First-principles data

At the r2SCAN+U level, SrV3O7 (Pmmn) shows a mean Bader basin volume V_Bader of Sr of 17.1 Å^3, a mean Bader basin volume V_Bader of V of 8.0 Å^3 and a mean Bader basin volume V_Bader of O of 15.5 Å^3.

According to r²SCAN, CrTiO4(SO4) (P1) has a mean Bader basin volume V_Bader of Cr of 7.4 Å^3, a mean Bader basin volume V_Bader of Ti of 6.9 Å^3, a mean Bader basin volume V_Bader of S of 3.5 Å^3 and a mean Bader basin volume V_Bader of O of 16.4 Å^3.

According to r²SCAN, Cr6GaSi (Pm-3) has a mean Bader basin volume V_Bader of Cr of 11.5 Å^3, a mean Bader basin volume V_Bader of Ga of 14.7 Å^3 and a mean Bader basin volume V_Bader of Si of 15.7 Å^3.

At the r²SCAN level, Sc3PtAl3Si2 (P-62m) shows a mean Bader basin volume V_Bader of Sc of 11.4 Å^3, a mean Bader basin volume V_Bader of Pt of 35.5 Å^3, a mean Bader basin volume V_Bader of Al of 8.4 Å^3 and a mean Bader basin volume V_Bader of Si of 29.5 Å^3.

According to r2SCAN+rVV10, C15H11Br2N3Zn (C2/c) has a mean Bader basin volume V_Bader of Zn of 11.5 Å^3, a mean Bader basin volume V_Bader of C of 10.0 Å^3, a mean Bader basin volume V_Bader of N of 13.1 Å^3, a mean Bader basin volume V_Bader of H of 6.1 Å^3 and a mean Bader basin volume V_Bader of Br of 41.6 Å^3.

According to r²SCAN, Al5O3N3 (Pmm2) has a mean Bader basin volume V_Bader of Al of 3.7 Å^3, a mean Bader basin volume V_Bader of O of 17.8 Å^3 and a mean Bader basin volume V_Bader of N of 17.3 Å^3.

At the r2SCAN+U level, CuSe2O5 (Pbcn) shows a mean Bader basin volume V_Bader of Cu of 9.4 Å^3, a mean Bader basin volume V_Bader of Se of 13.4 Å^3 and a mean Bader basin volume V_Bader of O of 13.8 Å^3.

At the r²SCAN level, ZrV3S6 (P6_322) shows a mean Bader basin volume V_Bader of Zr of 12.9 Å^3, a mean Bader basin volume V_Bader of V of 9.9 Å^3 and a mean Bader basin volume V_Bader of S of 23.1 Å^3.

At the r²SCAN level, YAlIrO6 (P-31c) shows a mean Bader basin volume V_Bader of Y of 12.8 Å^3, a mean Bader basin volume V_Bader of Al of 3.1 Å^3, a mean Bader basin volume V_Bader of Ir of 10.5 Å^3 and a mean Bader basin volume V_Bader of O of 13.2 Å^3.

At the r2SCAN+rVV10 level, K2CaCdBi2 (Ibam) shows a mean Bader basin volume V_Bader of K of 25.6 Å^3, a mean Bader basin volume V_Bader of Ca of 16.6 Å^3, a mean Bader basin volume V_Bader of Cd of 27.2 Å^3 and a mean Bader basin volume V_Bader of Bi of 61.4 Å^3.

According to r²SCAN, Zr6CO2 (P-31m) has a mean Bader basin volume V_Bader of Zr of 18.3 Å^3, a mean Bader basin volume V_Bader of C of 14.5 Å^3 and a mean Bader basin volume V_Bader of O of 10.9 Å^3.

According to r²SCAN, Li4GaRhO6 (C2) has a mean Bader basin volume V_Bader of Li of 2.9 Å^3, a mean Bader basin volume V_Bader of Ga of 6.8 Å^3, a mean Bader basin volume V_Bader of Rh of 10.0 Å^3 and a mean Bader basin volume V_Bader of O of 12.8 Å^3.